crystal; symmetry; system; method; result
C8H8I4; P21/c; +1% uniaxial strain along [010]; PET-OMAD-S+D3(BJ) (machine-learned potential); volume 13.7 Å³/atom
Mg6MnAs2; P3; -; r²SCAN+SOC; theoretical band gap 0.00 eV
V3Sb; Cmcm; -; PBEsol; "density of states within about 0.2 eV of the Fermi level 0.747 states/eV per atom; shear modulus (Hill average) 50.24 GPa; Young's modulus (Hill average) 136.4 GPa; Poisson's ratio (Hill average) 0.357; longitudinal speed of sound in a polycrystal 5.416 km/s; transverse speed of sound in a polycrystal 2.554 km/s"
In4AlAs2Sb3; Imm2; -; LAK; hole mass (harmonic mean over directions) 0.093 m_e